Calculated properties

Compound  Case  Theory  Remark  Result
gaseous TiCp(NH2)  name: amido(cyclopentadienyl)titanium  G0W0@ωB97X-D3(BJ)//ωB97X-D3(BJ)  not checked against measurements  negative of the energy of occupied level 13 relative to vacuum, counted from the highest, degenerate levels grouped 22.5 eV; negative of the energy of occupied level 14 relative to vacuum, counted from the highest, degenerate levels grouped 24.8 eV; negative of the energy of occupied level 15 relative to vacuum, counted from the highest, degenerate levels grouped 26.9 eV
monoclinic gallium oxide  substitutional tellurium on the oxygen site, charge +1, spin 1/2, on the O site with 3 Ga at a mean 1.91 Å, about Cs symmetry, nucleus: O with 3 Ga at 1.87 to 1.97 Å, 2.74 Å from the atom with the most spin, mean of 2 alike  r²SCAN on HSE06 geometries  this charge is never the stable one  e²qQ/h for ¹⁷O 4.68 MHz; Voronoi spin population of the atom 0.106 electrons